Relaxed structures from a DFT study of Al on Cd's site at the Te core of the 30° Shockley partial in CdTe (F-43m)

They can include metastable forms and reference structures, such as a clean host or a free molecule. Learned potentials proposed many of the starting structures, and made any amorphous part.

The defect in the dipole's cell (AlCd287Te288, charge -1), relaxed in r2SCAN:
576
Lattice="24.8616 -22.7179 1.0841 23.4425 22.7179 -1.3517 0 0 18.5481" pbc="T T T"
Te 14.401 10.787 -0.654
Cd 33.173 11.86 -0.673
Te 30.514 10.882 -0.556
Te 19.812 7.05 -0.48
Te 27.887 7.082 -0.454
Cd 30.543 8.054 -0.531
Te 22.476 10.84 -0.486
Cd 17.083 11.746 -0.545
Cd 25.152 11.797 -0.49
Te 17.121 14.605 -0.547
Te 25.17 14.637 -0.468
Cd 19.809 15.551 -0.473
Cd 27.845 15.605 -0.515
Cd 27.964 4.249 -0.356
Cd 22.491 7.998 -0.443
Te 19.879 18.402 -0.393
Te 27.893 18.441 -0.432
Cd 22.569 19.372 -0.378
Te 30.876 -0.515 -0.127
Cd 25.521 0.463 -0.137
Cd 33.493 0.508 -0.125
Te 14.755 -0.493 0.008
Cd 17.416 0.425 -0.001
Te 20.354 -4.256 0.125
Cd 31.104 -3.357 0.111
Cd 23.02 -3.317 0.063
Te 33.915 -8.055 0.245
Te 36.62 -4.222 0.211
Te 17.756 -8.019 0.343
Cd 36.601 -7.104 0.331
Cd 15.011 -3.275 0.367
Cd 12.407 -7.12 0.591
Te 12.382 -4.313 0.626
Cd 39.329 -3.39 0.607
Te 9.726 -8.04 0.719
Cd 7.126 -3.299 0.826
Te 47.593 -0.5 0.849
Te 7.247 -0.462 0.937
Te 39.593 -0.51 0.9
Cd 44.942 0.468 0.909
Cd 4.605 0.498 1.075
Te 4.876 3.329 1.325
Cd 7.585 4.264 1.333
Cd 39.953 4.379 1.319
Te 7.654 7.105 1.445
Te 39.927 7.184 1.404
Cd 37.234 0.756 1.566
Te 37.253 3.515 1.635
Cd 10.375 7.959 1.563
Cd 34.537 8.13 1.624
Te 34.53 10.944 1.638
Cd 13.071 11.776 1.65
Te 13.188 3.002 1.708
Cd 15.843 4.134 1.832
Te 15.753 6.988 1.754
Te 31.901 7.115 1.785
Cd 18.434 7.956 1.831
Te 18.438 10.811 1.779
Te 26.507 10.866 1.827
Cd 21.118 11.766 1.829
Cd 29.176 11.835 1.768
Te 21.152 14.615 1.845
Te 29.186 14.668 1.797
Te 21.276 3.3 1.946
Cd 31.942 4.291 1.87
Te 23.864 7.078 1.88
Cd 26.534 8.03 1.862
Cd 23.832 15.577 1.853
Te 23.895 18.42 1.934
Cd 26.574 19.398 1.894
Te 29.314 3.288 1.97
Cd 23.947 4.241 1.976
Te 18.896 -0.497 2.246
Te 26.87 -0.493 2.194
Te 34.872 -0.509 2.207
Al 13.606 0.351 2.193
Cd 21.54 0.477 2.181
Cd 29.525 0.46 2.177
Cd 24.399 -18.444 2.439
Te 24.38 -4.259 2.386
Te 32.494 -4.277 2.445
Cd 27.054 -3.328 2.377
Te 21.716 -19.419 2.51
Te 24.469 -15.608 2.528
Cd 27.155 -14.659 2.502
Te 27.174 -11.817 2.526
Cd 29.862 -10.888 2.544
Te 21.781 -8.028 2.543
Te 29.849 -8.041 2.499
Cd 24.457 -7.094 2.487
Cd 35.187 -3.379 2.494
Cd 19.032 -3.323 2.457
Cd 19.171 -14.61 2.619
Te 35.251 -11.896 2.63
Cd 21.821 -10.858 2.569
Cd 32.542 -7.137 2.556
Te 16.38 -4.281 2.627
Te 19.14 -11.789 2.662
Te 37.947 -8.072 2.663
Cd 16.419 -7.106 2.679
Cd 13.769 -10.853 2.844
Te 13.75 -8.036 2.903
Cd 40.642 -7.163 2.852
Te 40.7 -4.298 2.923
Cd 8.413 -7.073 3.047
Cd 43.409 -3.37 3.011
Cd 11.144 -3.333 2.969
Te 8.452 -4.244 3.127
Te 11.284 -0.47 3.215
Te 43.595 -0.518 3.217
Cd 40.979 0.511 3.225
Cd 8.599 0.579 3.189
Te 3.276 -0.478 3.383
Cd 0.623 0.482 3.442
Te 41.186 3.319 3.621
Te 8.974 3.353 3.655
Cd 38.588 8.119 3.735
Cd 11.738 4.154 3.916
Te 11.72 7.007 3.898
Te 35.902 7.217 3.933
Cd 35.859 4.417 3.966
Te 14.411 10.813 3.983
Cd 33.181 11.878 3.964
Cd 14.409 7.95 4.067
Cd 30.547 8.062 4.105
Te 30.523 10.891 4.081
Cd 17.094 11.759 4.094
Cd 25.16 11.807 4.146
Te 17.126 14.615 4.089
Cd 27.851 15.616 4.122
Te 17.257 3.301 4.193
Te 33.289 3.317 4.196
Te 19.827 7.078 4.164
Te 27.891 7.087 4.181
Cd 22.507 8.015 4.196
Te 22.483 10.854 4.151
Te 25.176 14.646 4.168
Cd 19.815 15.555 4.164
Te 19.881 18.406 4.243
Te 27.904 18.451 4.199
Te 25.31 3.297 4.306
Cd 19.936 4.244 4.266
Cd 27.966 4.254 4.28
Cd 22.572 19.373 4.259
Te 14.903 -0.409 4.438
Te 22.873 -0.482 4.514
Te 30.875 -0.513 4.511
Cd 17.604 0.507 4.55
Cd 25.529 0.469 4.505
Cd 33.492 0.508 4.513
Cd 28.409 -18.443 4.733
Te 28.418 -4.266 4.707
Cd 31.102 -3.354 4.748
Cd 23.035 -3.313 4.703
Te 25.715 -19.403 4.752
Cd 20.426 -18.432 4.836
Te 28.489 -15.602 4.818
Cd 25.832 -10.874 4.845
Te 25.804 -8.035 4.81
Cd 28.486 -7.109 4.811
Te 20.374 -4.262 4.776
Te 36.62 -4.223 4.846
Te 20.467 -15.601 4.93
Cd 31.185 -14.672 4.854
Cd 23.149 -14.648 4.852
Te 23.15 -11.813 4.885
Te 31.213 -11.824 4.866
Cd 33.919 -10.932 4.947
Te 33.917 -8.065 4.882
Cd 20.438 -7.09 4.867
Cd 15.006 -3.278 4.898
Cd 17.801 -10.857 4.994
Te 17.769 -8.035 4.99
Cd 36.6 -7.105 4.964
Te 15.121 -11.782 5.149
Cd 12.419 -7.078 5.236
Cd 39.329 -3.39 5.242
Te 12.386 -4.256 5.321
Te 9.74 -8.019 5.359
Cd 7.137 -3.283 5.46
Te 39.592 -0.509 5.536
Te 47.59 -0.499 5.483
Te 7.309 -0.446 5.527
Cd 44.94 0.471 5.545
Cd 4.651 0.496 5.687
Cd 12.481 0.357 5.827
Te 4.897 3.327 5.956
Cd 7.614 4.25 5.999
Cd 39.954 4.378 5.956
Te 39.928 7.184 6.041
Te 7.668 7.096 6.085
Cd 37.233 0.756 6.202
Te 13.057 3.179 6.231
Cd 10.392 7.941 6.24
Te 37.254 3.515 6.272
Cd 34.538 8.134 6.26
Te 34.533 10.948 6.272
Cd 13.068 11.786 6.287
Te 15.75 6.974 6.395
Te 31.901 7.117 6.421
Te 18.44 10.813 6.418
Cd 29.173 11.827 6.404
Te 29.174 14.658 6.434
Cd 15.775 4.094 6.484
Cd 31.942 4.293 6.507
Te 23.868 7.078 6.518
Cd 18.422 7.957 6.476
Cd 26.537 8.028 6.499
Te 26.505 10.863 6.463
Cd 21.119 11.769 6.469
Te 21.154 14.618 6.482
Cd 23.835 15.581 6.49
Cd 26.582 19.402 6.529
Te 21.29 3.299 6.6
Te 29.314 3.29 6.607
Cd 23.957 4.241 6.62
Te 23.9 18.424 6.569
Te 26.871 -0.493 6.837
Te 34.872 -0.509 6.844
Cd 21.515 0.469 6.815
Cd 29.526 0.461 6.818
Te 18.864 -0.474 6.887
Te 24.38 -4.256 7.031
Cd 27.055 -3.328 7.019
Te 21.715 -19.416 7.147
Cd 24.398 -18.443 7.076
Cd 27.154 -14.656 7.138
Te 29.849 -8.039 7.136
Cd 24.456 -7.092 7.128
Te 32.493 -4.275 7.08
Cd 35.188 -3.379 7.131
Cd 18.994 -3.306 7.07
Te 24.469 -15.606 7.165
Te 27.174 -11.815 7.163
Cd 21.823 -10.855 7.21
Cd 29.862 -10.886 7.18
Te 21.781 -8.025 7.189
Cd 32.542 -7.134 7.187
Te 16.339 -4.236 7.227
Cd 19.173 -14.615 7.26
Te 35.255 -11.905 7.274
Te 19.144 -11.794 7.306
Te 37.947 -8.065 7.299
Cd 16.412 -7.052 7.292
Cd 13.771 -10.841 7.475
Te 13.754 -8.024 7.537
Cd 40.643 -7.159 7.489
Te 40.7 -4.295 7.56
Cd 43.409 -3.368 7.647
Cd 8.399 -7.087 7.689
Cd 11.06 -3.231 7.655
Te 8.412 -4.267 7.77
Te 43.595 -0.517 7.853
Cd 8.633 0.442 7.885
Cd 40.978 0.512 7.861
Te 3.295 -0.472 7.994
Te 11.223 -0.495 8.114
Cd 0.638 0.48 8.065
Te 8.937 3.282 8.316
Te 41.187 3.319 8.258
Cd 38.587 8.123 8.37
Cd 11.698 4.047 8.566
Cd 35.858 4.418 8.602
Te 11.717 6.948 8.565
Te 35.901 7.217 8.569
Te 14.406 10.815 8.615
Cd 33.177 11.866 8.601
Cd 14.385 7.949 8.69
Cd 30.545 8.057 8.743
Te 30.518 10.884 8.718
Cd 17.09 11.76 8.728
Te 17.125 14.618 8.726
Te 17.217 3.233 8.819
Te 33.288 3.316 8.832
Te 19.822 7.059 8.796
Te 27.889 7.084 8.82
Cd 22.499 8.003 8.83
Te 22.481 10.846 8.788
Cd 25.156 11.801 8.784
Te 25.171 14.64 8.806
Cd 19.814 15.558 8.8
Cd 27.844 15.61 8.76
Te 27.89 18.444 8.841
Te 25.312 3.294 8.95
Cd 19.871 4.215 8.892
Cd 27.967 4.251 8.92
Te 19.882 18.408 8.879
Cd 22.572 19.376 8.893
Te 14.862 -0.542 8.955
Cd 25.517 0.464 9.143
Te 22.858 -0.48 9.151
Te 30.874 -0.516 9.152
Cd 17.448 0.383 9.233
Cd 33.49 0.507 9.152
Te 28.419 -4.268 9.348
Cd 23.012 -3.312 9.338
Te 25.72 -19.404 9.385
Cd 28.414 -18.447 9.36
Te 28.491 -15.604 9.449
Te 20.345 -4.245 9.401
Cd 31.104 -3.358 9.388
Cd 20.427 -18.431 9.476
Cd 31.186 -14.671 9.482
Cd 23.151 -14.647 9.491
Te 23.152 -11.812 9.526
Te 31.215 -11.822 9.5
Cd 25.834 -10.874 9.484
Te 33.917 -8.053 9.517
Te 25.805 -8.034 9.451
Cd 20.423 -7.073 9.503
Cd 28.488 -7.112 9.451
Te 36.622 -4.22 9.484
Te 20.47 -15.599 9.572
Cd 33.916 -10.915 9.575
Cd 17.796 -10.84 9.625
Te 17.754 -8.018 9.608
Cd 36.602 -7.101 9.603
Cd 15.034 -3.236 9.606
Te 15.119 -11.779 9.781
Cd 12.409 -7.081 9.874
Te 12.395 -4.281 9.939
Cd 39.331 -3.388 9.88
Te 9.734 -8.035 9.994
Cd 7.121 -3.285 10.108
Te 47.598 -0.496 10.11
Te 7.231 -0.451 10.209
Te 39.594 -0.508 10.174
Cd 44.946 0.47 10.178
Cd 4.592 0.502 10.341
Te 4.874 3.331 10.599
Cd 7.589 4.257 10.615
Cd 39.954 4.38 10.592
Te 7.658 7.104 10.72
Te 39.928 7.185 10.676
Cd 37.234 0.756 10.84
Cd 10.373 7.979 10.845
Te 13.128 3.181 10.917
Te 37.254 3.515 10.908
Cd 34.536 8.126 10.898
Te 34.528 10.939 10.911
Cd 13.073 11.787 10.925
Te 15.769 7.039 11.022
Cd 29.171 11.828 11.041
Cd 15.783 4.182 11.076
Cd 31.941 4.288 11.145
Te 31.899 7.112 11.059
Cd 18.45 7.981 11.104
Cd 26.532 8.026 11.136
Te 18.447 10.833 11.053
Te 26.503 10.862 11.101
Cd 21.127 11.777 11.104
Te 21.154 14.624 11.119
Te 29.175 14.658 11.071
Cd 23.834 15.582 11.127
Te 21.273 3.299 11.225
Te 29.312 3.286 11.246
Te 23.863 7.076 11.156
Te 23.89 18.424 11.207
Cd 26.569 19.401 11.167
Cd 13.609 0.32 11.265
Cd 23.94 4.239 11.253
Te 18.869 -0.484 11.542
Te 26.859 -0.494 11.477
Te 34.873 -0.51 11.481
Cd 21.513 0.473 11.461
Cd 29.516 0.457 11.454
Cd 24.403 -18.444 11.71
Te 24.368 -4.254 11.664
Te 32.496 -4.282 11.72
Cd 19.003 -3.308 11.73
Cd 27.045 -3.328 11.653
Te 21.719 -19.417 11.783
Te 24.475 -15.607 11.8
Cd 27.163 -14.661 11.774
Te 27.179 -11.819 11.8
Cd 29.87 -10.893 11.82
Cd 21.816 -10.849 11.844
Te 21.771 -8.018 11.822
Te 29.853 -8.045 11.774
Cd 24.448 -7.089 11.764
Cd 32.547 -7.143 11.833
Cd 35.188 -3.38 11.769
Cd 19.17 -14.602 11.895
Te 35.25 -11.877 11.906
Te 19.135 -11.78 11.941
Te 37.949 -8.062 11.937
Cd 16.414 -7.097 11.943
Te 16.362 -4.283 11.886
Cd 13.767 -10.856 12.113
Cd 40.645 -7.157 12.126
Te 13.748 -8.042 12.172
Te 40.702 -4.293 12.197
Cd 8.401 -7.085 12.318
Cd 43.412 -3.367 12.285
Cd 11.107 -3.289 12.281
Te 8.431 -4.265 12.402
Te 43.6 -0.515 12.488
Cd 8.566 0.539 12.511
Cd 40.982 0.512 12.498
Te 11.177 -0.48 12.553
Te 3.265 -0.475 12.653
Cd 0.614 0.482 12.712
Te 8.952 3.338 12.938
Te 41.187 3.32 12.895
Cd 38.588 8.117 13.008
Cd 11.714 4.18 13.159
Cd 35.859 4.416 13.24
Te 11.706 7.037 13.189
Te 35.902 7.215 13.207
Cd 33.174 11.863 13.238
Cd 14.4 7.958 13.333
Te 14.41 10.824 13.259
Te 17.218 3.283 13.431
Te 19.821 7.069 13.436
Cd 30.542 8.053 13.38
Te 22.479 10.848 13.426
Te 30.515 10.881 13.355
Cd 17.094 11.764 13.369
Cd 25.155 11.8 13.421
Te 17.126 14.62 13.365
Te 25.168 14.639 13.443
Cd 19.815 15.557 13.44
Cd 27.842 15.607 13.395
Te 33.289 3.315 13.47
Cd 19.889 4.228 13.528
Te 27.886 7.08 13.457
Cd 22.499 8.006 13.47
Te 19.88 18.408 13.519
Te 27.885 18.441 13.474
Cd 22.57 19.374 13.535
Te 25.303 3.291 13.582
Cd 27.96 4.247 13.556
Te 14.896 -0.5 13.783
Te 22.842 -0.479 13.805
Te 30.875 -0.516 13.784
Cd 25.503 0.462 13.785
Cd 33.492 0.506 13.787
Cd 17.519 0.478 13.855
Te 25.713 -19.403 14.026
Cd 28.407 -18.443 14.006
Te 28.417 -4.269 13.979
Cd 31.102 -3.357 14.021
Cd 23.015 -3.31 13.98
Cd 20.427 -18.43 14.109
Te 28.495 -15.602 14.093
Cd 31.195 -14.678 14.131
Cd 23.15 -14.648 14.122
Te 31.218 -11.829 14.144
Cd 25.833 -10.876 14.116
Te 25.803 -8.036 14.081
Cd 20.423 -7.078 14.145
Cd 28.486 -7.112 14.083
Te 20.35 -4.249 14.056
Te 36.622 -4.225 14.122
Te 20.468 -15.599 14.203
Te 23.15 -11.813 14.156
Cd 33.925 -10.94 14.237
Te 33.92 -8.071 14.162
Cd 36.601 -7.107 14.243
Cd 15.009 -3.282 14.188
Cd 17.795 -10.838 14.272
Te 17.751 -8.014 14.274
Te 15.121 -11.785 14.419
Cd 12.406 -7.101 14.504
Cd 39.331 -3.39 14.518
Te 9.728 -8.037 14.629
Te 12.385 -4.292 14.589
Cd 7.119 -3.298 14.726
Te 7.236 -0.463 14.825
Te 39.595 -0.51 14.81
Te 47.59 -0.498 14.76
Cd 44.939 0.47 14.82
Cd 12.445 0.287 15.048
Cd 4.599 0.503 14.979
Te 4.884 3.329 15.236
Cd 39.954 4.378 15.23
Cd 7.608 4.244 15.267
Te 39.928 7.184 15.315
Te 7.667 7.09 15.372
Cd 37.236 0.755 15.475
Te 13.045 3.135 15.466
Te 37.254 3.514 15.546
Cd 34.536 8.129 15.534
Te 34.531 10.942 15.548
Cd 10.397 7.916 15.55
Cd 13.065 11.778 15.569
Cd 15.742 4.09 15.708
Te 15.742 6.97 15.66
Te 31.899 7.114 15.696
Cd 18.416 7.95 15.743
Te 18.435 10.808 15.691
Te 26.5 10.857 15.738
Cd 21.115 11.764 15.742
Cd 29.168 11.822 15.678
Te 29.17 14.653 15.707
Cd 31.94 4.289 15.78
Te 23.86 7.07 15.793
Cd 26.53 8.022 15.774
Te 21.151 14.614 15.757
Cd 23.831 15.577 15.766
Te 23.895 18.42 15.846
Cd 26.576 19.397 15.806
Te 21.27 3.292 15.862
Te 29.312 3.286 15.88
Cd 23.94 4.233 15.89
Te 26.869 -0.496 16.105
Te 34.874 -0.51 16.117
Cd 21.471 0.463 16.11
Cd 29.524 0.459 16.088
Te 18.81 -0.471 16.21
Cd 24.396 -18.444 16.35
Te 24.377 -4.259 16.299
Cd 27.051 -3.331 16.289
Te 21.713 -19.417 16.42
Te 24.469 -15.607 16.436
Cd 27.155 -14.658 16.409
Te 27.174 -11.817 16.435
Te 29.849 -8.041 16.408
Cd 24.454 -7.094 16.398
Te 32.494 -4.276 16.353
Cd 35.188 -3.38 16.405
Cd 18.983 -3.3 16.361
Cd 19.172 -14.611 16.531
Cd 21.821 -10.857 16.48
Cd 29.862 -10.888 16.452
Te 21.778 -8.027 16.457
Cd 32.542 -7.136 16.462
Te 16.321 -4.22 16.545
Te 35.256 -11.924 16.567
Te 19.141 -11.789 16.578
Te 37.946 -8.071 16.577
Cd 16.401 -7.041 16.589
Cd 13.772 -10.857 16.748
Te 13.752 -8.042 16.806
Cd 40.641 -7.163 16.766
Te 40.699 -4.298 16.836
Cd 43.408 -3.369 16.923
Cd 11.055 -3.228 16.884
Cd 8.396 -7.093 16.956
Te 8.409 -4.273 17.036
Te 43.595 -0.518 17.129
Cd 8.629 0.405 17.131
Cd 40.979 0.511 17.136
Te 3.278 -0.478 17.293
Te 11.223 -0.502 17.395
Cd 0.624 0.479 17.352
Te 41.186 3.318 17.533
Te 8.919 3.249 17.594
Cd 38.588 8.121 17.646
Cd 11.685 3.949 17.79
Te 35.902 7.217 17.844
Cd 35.859 4.417 17.876
Te 11.728 6.862 17.866
Cd 14.381 7.919 17.963
Te 17.2 3.243 18.067
Te 33.289 3.317 18.106
Te 25.308 3.292 18.218
Cd 19.872 4.207 18.158
Te 22.864 -0.486 18.418
Cd 28.406 -18.445 18.637
Te 28.42 -4.269 18.617
Te 25.713 -19.405 18.662
Cd 20.426 -18.433 18.749
Te 28.484 -15.603 18.727
Te 25.806 -8.037 18.719
Cd 28.488 -7.112 18.722
Te 20.469 -15.602 18.841
Cd 31.177 -14.669 18.757
Cd 23.15 -14.65 18.762
Te 23.152 -11.815 18.795
Te 31.211 -11.821 18.776
Cd 25.833 -10.876 18.755
Cd 20.429 -7.085 18.777
Cd 33.913 -10.917 18.854
Cd 17.795 -10.843 18.9
Te 15.119 -11.781 19.06
